Simulation summary

Calculations on intermetallic PdSn4 (Ccce, #68) ([100] axis strained uniaxially by +2%) with PET-MAD-S 1.6 (machine-learned potential) yield an E_strain of 1.680 meV/atom and an axial stress under uniaxial loading (tensile positive) of 1.119 GPa.

With PET-MAD-S 1.6 (machine-learned potential), we obtain for Cd3Se5TeZn3 (P3m1, #156) (under biaxial strain of +1.6% in the (0001) plane, other dimensions fixed) an E_strain of 4.735 meV/atom and a mean in-plane normal stress in the tension-positive convention of 1.717 GPa.

Calculations on intermetallic TaNbMo12 (R-3, #148) (-0.75% (0001) biaxial strain) with SevenNet-l3i5 (machine-learned potential) yield an E_strain of 1.232 meV/atom and a mean in-plane normal stress in the tension-positive convention of -1.672 GPa.

With r²SCAN, we obtain for CSi9Sn4 (Cm, #8) ([001] axis strained uniaxially by -1.6%) an E_strain of 2.862 meV/atom and an axial stress under uniaxial loading (tensile positive) of -2.602 GPa.